DFT results

## Li$_{3}$Pt$_{2}$ in R$\bar{3}$m
GGA-PBE results
density: 9.32 g/cm3
energy above the convex hull of competing phases: 110 meV per atom
E$_{coh}$ per atom: 3.64 eV atom⁻¹
density of states at the Fermi energy: 0.69 per eV per atom

## C40 VSi$_{2}$
r²SCAN results
density: 4.75 g/cm3
energy above the convex hull of competing phases: -115 meV per atom
E$_{coh}$ per atom: 5.13 eV atom⁻¹
density of states at the Fermi energy: 0.52 per eV per atom
measured: density 4.63 g/cm³ (C40)

## K3OI in Pm-3m
r²SCAN+rVV10 results
density: 2.99 g/cm3
energy above the convex hull of competing phases: -4 meV per atom
E$_{coh}$ per atom: 2.85 eV atom⁻¹

## AcIr3B2 in Cmcm
r²SCAN results
density: 14.17 g/cm3
E$_{coh}$ per atom: 6.75 eV atom⁻¹
density of states at the Fermi energy: 0.60 per eV per atom

## Zr3S4 in I4/mmm
r²SCAN+rVV10 results
density: 4.93 g/cm3
energy above the convex hull of competing phases: 73 meV per atom
E$_{coh}$ per atom: 6.14 eV atom⁻¹
density of states at the Fermi energy: 0.33 per eV per atom

## CaY$_{2}$Cu$_{4}$ in Immm
r²SCAN results
density: 5.39 g/cm3
energy above the convex hull of competing phases: 47 meV per atom
E$_{coh}$ per atom: 3.86 eV atom⁻¹
density of states at the Fermi energy: 0.73 per eV per atom

## BeCrO$_{4}$ in I$\bar{4}$
r²SCAN+U results
density: 2.34 g/cm3
energy above the convex hull of competing phases: 20 meV per atom

## Na$_{3}$SbS$_{4}$ in I$\bar{4}$3m
r²SCAN results
density: 2.87 g/cm3
energy above the convex hull of competing phases: 5 meV per atom
E$_{coh}$ per atom: 3.13 eV atom⁻¹